Calculated properties

Ba2PmUO6 (Fm-3m) / HSE06 hybrid DFT (remark: 4f levels left out) / calculated lowest direct bandgap 3.98 eV
Fr2TcF6 (P-3m1) / HSE06 hybrid DFT / calculated lowest direct bandgap 4.48 eV
C8H9CuN5O3S (P-1) / r2SCAN+rVV10 / calculated lowest direct bandgap 1.23 eV
C15H10F5NO (Cc) / HSE06 hybrid DFT / calculated lowest direct bandgap 4.65 eV / calculated fundamental gap including spin–orbit effects 4.63 eV
TlHgBrF2 (P21/m) / r2SCAN+rVV10 / calculated lowest direct bandgap 2.16 eV / calculated fundamental gap including spin–orbit effects 1.88 eV
C16H10CdN6S2 (P-1) / r2SCAN+rVV10 / calculated lowest direct bandgap 2.48 eV
CsRbAgSb (Ama2) / HSE06 hybrid DFT / calculated lowest direct bandgap 1.82 eV / calculated fundamental gap including spin–orbit effects 1.79 eV / calculated lowest direct energy gap with spin–orbit effects 1.80 eV
K2TlPuF6 (P21/c) / r2SCAN+U / calculated lowest direct bandgap 2.19 eV / calculated fundamental gap including spin–orbit effects 1.54 eV